* WIr₂Al, (110) slab, thickness of about 10 Å, with substitution of the outermost Al by Ni: r2SCAN work function 5.02 eV
* PbMn₂Cl₆(112̄0) surface [P3̄1m, #162], 9.7 Å thick film: HSE12s ionization energy 7.68 eV
* Zn₃NiO₄ [Cmmm, #65]: PBEsol (remark: not the ground state) volume 9.5 Å³/atom
* BeHgS2 [R3m], Sb substituting for Hg, 1 in 13: r2SCAN lattice constant a 3.713 Å, lattice constant c 19.82 Å, mean distance from the doped site to its 4 nearest neighbours 2.634 Å, change in volume per atom 0.419 %